Computed values

Crystal	System	Functional	Result
second intermediate in the aqueous cleavage of the Si-N bond of SiCl(OH)2-NHSiH3 (a cluster model of nitride with leftover Cl) by acid hydrolysis with H3O⁺	3 further explicit waters, etchant at 1 mol/L, associative path; at this point: adduct	B3LYP-D4/C-PCM	internuclear distance of the scissile Si–N bond to the leaving group 1.930 Å
first transition state in the aqueous cleavage of the Si-N bond of Si(SiH3)(NH2)2-NHSiH3 (a cluster model of silicon-rich nitride) by HF2⁻	3 further explicit waters, etchant at 1 mol/L, associative path; at this point: Si-F forms	B3LYP-D4/C-PCM	internuclear distance of the scissile Si–N bond to the leaving group 1.705 Å; absolute value of the imaginary frequency 58 1/cm; internuclear distance of the nascent Si–F bond 2.791 Å; angle between the forming bond and the leaving-group bond 77 °
seventh transition state in the aqueous cleavage of the Si-N bond of Si(NH2)F2-NHSiH3 (a cluster model of silicon nitride) by F⁻	3 further explicit waters, etchant at 1 mol/L, associative path; at this point: Si-N breaks	B3LYP-D4/C-PCM	internuclear distance of the scissile Si–N bond to the leaving group 2.542 Å; absolute value of the imaginary frequency 106 1/cm
the third intermediate in the aqueous cleavage of the Si-N bond of Si(NH2)2(OH)-N(SiH3)2 (a cluster model of silicon nitride) by HF	3 further explicit waters, etchant at 1 mol/L, associative path; at this point: adduct	B3LYP-D4/C-PCM	internuclear distance of the scissile Si–N bond to the leaving group 1.836 Å; Si–F bond distance (new bond) 1.727 Å; bond angle between the newly attached and departing groups 90 °
second transition state in the aqueous cleavage of the Si-N bond of SiF3-NHSiH3 (a cluster model of silicon nitride) by water (helped by F⁻)	3 further explicit waters, etchant at 1 mol/L, associative path; at this point: Si-O forms	B3LYP-D4/C-PCM	internuclear distance of the scissile Si–N bond to the leaving group 1.741 Å; absolute value of the imaginary frequency 88 1/cm; internuclear distance of the nascent Si–O bond 2.599 Å; angle between the forming bond and the leaving-group bond 81 °
fifth intermediate in the aqueous cleavage of the Si-N bond of Si(NHSiH3)2(OH)-NHSiH3 (a cluster model of silicon nitride) by HF with H3PO4	3 further explicit waters, etchant at 1 mol/L, its parts already together, associative path; at this point: adduct	B3LYP-D4/C-PCM	internuclear distance of the scissile Si–N bond to the leaving group 1.709 Å; Si–F bond distance (new bond) 1.708 Å; bond angle between the newly attached and departing groups 92 °
second transition state in the aqueous cleavage of the Si-N bond of Si(OPO(OH)2)(OH)2-NHSiH3 (a cluster model of nitride in phosphoric acid) by H3PO4	3 further explicit waters, etchant at 1 mol/L, associative path; at this point: Si-N breaks	B3LYP-D4/C-PCM	internuclear distance of the scissile Si–N bond to the leaving group 2.578 Å; absolute value of the imaginary frequency 119 1/cm
third transition state in the aqueous cleavage of the Si-N bond of Si(CH3)(NH2)2-NHSiH3 (a cluster model of SiCN) by acid hydrolysis with H3O⁺	3 further explicit waters, etchant at 1 mol/L, associative path; at this point: H transfer	B3LYP-D4/C-PCM	internuclear distance of the scissile Si–N bond to the leaving group 1.816 Å; absolute value of the imaginary frequency 785 1/cm
first intermediate in the aqueous cleavage of the Si-N bond of SiF3-NHSiH3 (a cluster model of silicon nitride) by F⁻	1 further explicit water, etchant at 1 mol/L, associative path; at this point: adduct	B3LYP-D4/C-PCM	internuclear distance of the scissile Si–N bond to the leaving group 1.715 Å
sixth transition state in the aqueous cleavage of the Si-N bond of Si(NH2)2(OH)-N(SiH3)2 (a cluster model of silicon nitride) by water (helped by H3PO4)	3 further explicit waters, etchant at 1 mol/L, associative path; at this point: Si-O forms	B3LYP-D4/C-PCM	internuclear distance of the scissile Si–N bond to the leaving group 1.763 Å; absolute value of the imaginary frequency 73 1/cm; internuclear distance of the nascent Si–O bond 2.471 Å; angle between the forming bond and the leaving-group bond 179 °
second intermediate in the aqueous cleavage of the Si-N bond of Si(OSiH3)2(OH)-NHSiH3 (a cluster model of silicon oxynitride) by HF	3 further explicit waters, etchant at 1 mol/L, associative path; at this point: adduct	B3LYP-D4/C-PCM	internuclear distance of the scissile Si–N bond to the leaving group 1.960 Å; Si–F bond distance (new bond) 1.715 Å; bond angle between the newly attached and departing groups 178 °
the second transition state in the aqueous cleavage of the Si-N bond of Si(OSiH3)(NH2)2-NHSiH3 (a cluster model of silicon oxynitride) by acid hydrolysis with H3O⁺	3 further explicit waters, etchant at 1 mol/L, associative path; at this point: H transfer	B3LYP-D4/C-PCM	internuclear distance of the scissile Si–N bond to the leaving group 1.728 Å; absolute value of the imaginary frequency 533 1/cm